r2SCAN+rVV10 predicts that the reaction Mo(CO)6 → Mo(CO)5* + CO at a full inhibitor layer of CF3COOH (bound by CF3COOH + OH* → C2O2F3* + H2O; 3.4 per nm²) on amorphous SiO2 with 4.1 OH per nm² (1.45 nm² cell) (remark: an unconfirmed saddle; one patch of a glass that a learned potential made; the slab has a lower form) has a reacting Mo-O distance at the transition state of 3.06 Å and a reacting Mo-C distance at the transition state of 3.63 Å.